compound; space group; theory; result
Ag2RhV2Se6; P-1, #2; r2SCAN; "selenium 4p occupation number per atom 4.5; band center ε_4p − E_VBM of occupied Se states -3.27 eV"
NiCo3Cr8S16; Pmm2, #25; r2SCAN; "nickel 3d occupation number per atom 8.4; band center ε_3d − E_VBM of occupied Ni states -2.76 eV; cobalt 3d occupation number per atom 7.4; band center ε_3d − E_VBM of occupied Co states -2.68 eV; chromium 3d occupation number per atom 4.7; band center ε_3d − E_VBM of occupied Cr states -2.40 eV"
BaLa2Ru; R3m, #160; r2SCAN; "barium 5p occupation number per atom 6.0; mean energy of the filled barium 5p states measured from the Fermi level -14.52 eV; lanthanum 5d occupation number per atom 2.1; mean energy of the filled lanthanum 5d states measured from the Fermi level -1.51 eV; lanthanum 4f occupation number per atom 0.2; mean energy of the filled lanthanum 4f states measured from the Fermi level -1.50 eV"
Co7Ni9; Pm-3m, #221; r2SCAN; "cobalt 3d occupation number per atom 7.7; mean energy of the filled cobalt 3d states measured from the Fermi level -3.12 eV; nickel 3d occupation number per atom 8.8; mean energy of the filled nickel 3d states measured from the Fermi level -2.44 eV"
Sr2FeTiO6; P4/mmm, #123; r²SCAN+U; "iron 3d occupation number per atom 5.6; band center ε_3d − E_VBM of occupied Fe states -6.07 eV; titanium 3d occupation number per atom 1.9; band center ε_3d − E_VBM of occupied Ti states -3.68 eV; oxygen 2p occupation number per atom 5.1; band center ε_2p − E_VBM of occupied O states -2.60 eV"
KNiCoF6; C2, #5; r²SCAN+U; "fluorine 2p occupation number per atom 5.7; band center ε_2p − E_VBM of occupied F states -2.71 eV"
Cs2LiMn(CN)6; C2/m, #12; r2SCAN; "nitrogen 2p occupation number per atom 3.6; band center ε_2p − E_VBM of occupied N states -3.79 eV"
NpNCl; R-3m, #166; r²SCAN+rVV10; "neptunium 6d occupation number per atom 1.6; band center ε_6d − E_VBM of occupied Np states -3.97 eV; neptunium 5f occupation number per atom 3.8; band center ε_5f − E_VBM of occupied Np states -1.26 eV; nitrogen 2p occupation number per atom 3.7; band center ε_2p − E_VBM of occupied N states -3.28 eV"
Cs2NbAt2Br4; I4/mmm, #139; r²SCAN+rVV10; "cesium 5p occupation number per atom 6.0; band center ε_5p − E_VBM of occupied Cs states -8.56 eV; niobium 4d occupation number per atom 3.7; astatine 6p occupation number per atom 5.3; band center ε_6p − E_VBM of occupied At states -2.14 eV; bromine 4p occupation number per atom 5.4"
La4S3; R-3m, #166; r²SCAN+rVV10; "lanthanum 5d occupation number per atom 2.1; mean energy of the filled lanthanum 5d states measured from the Fermi level -2.64 eV; lanthanum 4f occupation number per atom 0.2; mean energy of the filled lanthanum 4f states measured from the Fermi level -2.35 eV; sulfur 3p occupation number per atom 4.4; mean energy of the filled sulfur 3p states measured from the Fermi level -4.65 eV"
La7AgMn8O23; Pm, #6; r²SCAN+U; "manganese 3d occupation number per atom 4.9; mean energy of the filled manganese 3d states measured from the Fermi level -4.35 eV; oxygen 2p occupation number per atom 4.9; mean energy of the filled oxygen 2p states measured from the Fermi level -3.96 eV"
Ba3PS; P2_1/m, #11; r²SCAN+rVV10; "barium 5p occupation number per atom 6.0; band center ε_5p − E_VBM of occupied Ba states -13.81 eV; phosphorus 3p occupation number per atom 5.0; band center ε_3p − E_VBM of occupied P states -1.33 eV; sulfur 3p occupation number per atom 5.4; band center ε_3p − E_VBM of occupied S states -3.20 eV"
Pb2UCl8; C2/m, #12; r²SCAN+rVV10; "lead 6s occupation number per atom 2.0; band center ε_6s − E_VBM of occupied Pb states -7.18 eV; lead 6p occupation number per atom 1.2; uranium 6d occupation number per atom 2.1; uranium 5f occupation number per atom 2.8; band center ε_5f − E_VBM of occupied U states -0.87 eV"
K3NpPu3S8; R-3m, #166; r²SCAN+rVV10; "plutonium 5f occupation number per atom 5.3; band center ε_5f − E_VBM of occupied Pu states -0.71 eV; sulfur 3p occupation number per atom 4.6; band center ε_3p − E_VBM of occupied S states -2.85 eV"
PuHIBr; R3m, #160; r²SCAN+rVV10; "plutonium 6d occupation number per atom 2.1; plutonium 5f occupation number per atom 5.3; band center ε_5f − E_VBM of occupied Pu states -0.84 eV; hydrogen 1s occupation number per atom 1.1; band center ε_1s − E_VBM of occupied H states -3.41 eV; iodine 5p occupation number per atom 5.1"
CoPd9Pt2; P4/mmm, #123; r2SCAN; "cobalt 3d occupation number per atom 7.5; mean energy of the filled cobalt 3d states measured from the Fermi level -2.71 eV; palladium 4d occupation number per atom 9.3; mean energy of the filled palladium 4d states measured from the Fermi level -2.74 eV; platinum 5d occupation number per atom 9.0; mean energy of the filled platinum 5d states measured from the Fermi level -2.91 eV"
DyVO3; P2_1/c, #14; r²SCAN+U; "dysprosium 5d occupation number per atom 1.2; band center ε_5d − E_VBM of occupied Dy states -4.76 eV; vanadium 3d occupation number per atom 3.1; band center ε_3d − E_VBM of occupied V states -2.46 eV; oxygen 2p occupation number per atom 5.0; band center ε_2p − E_VBM of occupied O states -4.20 eV"
CaCoO(AsO4); P2_12_12_1, #19; r²SCAN+U; "cobalt 3d occupation number per atom 6.8; band center ε_3d − E_VBM of occupied Co states -4.54 eV; arsenic 4s occupation number per atom 0.5; band center ε_4s − E_VBM of occupied As states -8.98 eV; arsenic 4p occupation number per atom 1.2; band center ε_4p − E_VBM of occupied As states -5.23 eV"
Li2CrTiSe4; P2/m, #10; r2SCAN; "chromium 3d occupation number per atom 4.7; mean energy of the filled chromium 3d states measured from the Fermi level -2.92 eV; titanium 3d occupation number per atom 2.7; mean energy of the filled titanium 3d states measured from the Fermi level -2.60 eV; selenium 4p occupation number per atom 4.9; mean energy of the filled selenium 4p states measured from the Fermi level -3.57 eV"
CuRuO(AsO4); P-1; r2SCAN; "arsenic 4p occupation number per atom 1.2; band center ε_4p − E_VBM of occupied As states -7.36 eV; oxygen 2p occupation number per atom 4.9; band center ε_2p − E_VBM of occupied O states -5.21 eV"
C6H3ClN3S2Se2; P212121; r²SCAN+rVV10; "carbon 2p occupation number per atom 2.4; band center ε_2p − E_VBM of occupied C states -6.98 eV; hydrogen 1s occupation number per atom 0.6; band center ε_1s − E_VBM of occupied H states -6.97 eV; nitrogen 2p occupation number per atom 3.3; band center ε_2p − E_VBM of occupied N states -5.55 eV"
FeO3; C2/m; r²SCAN+U+rVV10; "iron 3d occupation number per atom 5.7; band center ε_3d − E_VBM of occupied Fe states -4.97 eV; oxygen 2p occupation number per atom 4.5; band center ε_2p − E_VBM of occupied O states -3.03 eV"
ordered Ba3AuI1.5Br0.5; C2/m, #12; r²SCAN+rVV10; "bromine 4p occupation number per atom 5.8; band center ε_4p − E_VBM of occupied Br states -5.78 eV"
UNiSi; Pnma, #62; r2SCAN; "silicon 3p occupation number per atom 2.7; mean energy of the filled silicon 3p states measured from the Fermi level -3.13 eV"